Computed values

[LDA] Pb3 S1 Se2 in No. 164 (remark: doubtful: the gap is so narrow that the bands may be inverted): CBM effective mass = 0.11 m_0
[r²SCAN] Br2 Cl4 K2 S1 in No. 139: CBM effective mass = 0.45 m_0
[HSE06+D3] C3Se8 in P-1: CBM effective mass = 1.95 m_0
[M11-L] Ca1 O3 Sb1 in No. 12: CBM effective mass = 0.48 m_0
[LDA] As1 F5 Fr2 O1 in No. 107, -2.4% uniaxial strain along [110]: CBM effective mass = 0.64 m_0
[PBEsol] Hg2 Mg3 Se5 in No. 119, -0.75% biaxial strain in the (001) plane: CBM effective mass = 0.09 m_0
[r²SCAN+D3(BJ)-ATM] C9H7N5 in P-1, at 1.5 GPa: CBM effective mass = 2.46 m_0
[PBEsol] ferroelectric LiTaO3 in R3c, +2% uniaxial strain along [1-100], other dimensions held (remark: doubtful): CBM effective mass = 0.83 m_0
[PBEsol+D3(BJ)] C22H12Te4 in No. 2 (remark: doubtful): CBM effective mass = 2.76 m_0
[r²SCAN] PX-phase PbTiO3, at 20 GPa: CBM effective mass = 1.00 m_0
[WC] O3-NaCoO2: CBM effective mass = 1.08 m_0
[HLE17] F3 P1 S1 in No. 31: CBM effective mass = 0.95 m_0